Computed values

crystal; symmetry; experiment; theory; result
tetragonal Hg3Ca5; No. 140; formation enthalpy = -360 kJ/mol (298 K, Knudsen effusion mass spectrometry); r2SCAN; formation energy -0.5 eV/atom
ZrO2(101) (tetragonal zirconia structure)/Fe(110) interface; -; -; r2SCAN+rVV10; spacing 1.51 Å